Computed values

4H-SiC, C-site O (O_{C}), 4H polytype, hexagonal (h) C site, neutral, O relaxed off the site, 1e20 defects/cm³, averaged over directions | HSE06 (partly with r2SCAN force constants) + T-matrix and Boltzmann transport (remark: the same calculation in r2SCAN missed its lab check; from a small supercell, whose images affect the defect strongly) | reduction of the lattice thermal conductivity at 300 K 66 % | added thermal resistivity at 300 K 4.1 m K/kW